Simulation summary

Task: estimate the PBEsol on HSE06 geometries result for a substitutional La impurity at the Zr site next to a substitutional Y impurity at the Zr site (LaZr–YZr) in monoclinic ZrO2 (charge -1, spin 1/2, about C1 symmetry, nucleus: Zr with 7 O at 2.02 to 2.37 Å, 2.08 Å from the atom with the most spin) (remark: this charge is never the stable one; the isotropic part lacks core polarization).
Answer: ⁹¹Zr dipolar hyperfine term T (A∥ = a_iso + 2T) -1.41 MHz

Task: estimate the PBEsol on HSE06 geometries result for Co on Hf's site in HfZrO4 [Pc] (polar orthorhombic phase, Hf and Zr in alternate (001) planes, charge -2, spin 3/2, about C1 symmetry, nucleus: Zr with 7 O at 1.98 to 2.29 Å, 3.6 Å from the atom with the most spin) (remark: hardly checked against measurements for such a metal; the isotropic part lacks core polarization).
Answer: ⁹¹Zr dipolar hyperfine term T (A∥ = a_iso + 2T) 0.28 MHz

Task: estimate the r2SCAN on HSE06 geometries result for a substitutional Y impurity at the Zr site next to an O vacancy defect (YZr–VO) in zircon-type ZrSiO4 (charge 0, spin 1/2, about Cs symmetry, nucleus: Zr with 7 O at 2.08 to 2.25 Å, 3.14 Å from the atom with the most spin) (remark: this charge is never the stable one; the isotropic part lacks core polarization; in a test radical the isotropic part was over 25% off the all-electron value).
Answer: ⁹¹Zr dipolar hyperfine term T (A∥ = a_iso + 2T) -2.75 MHz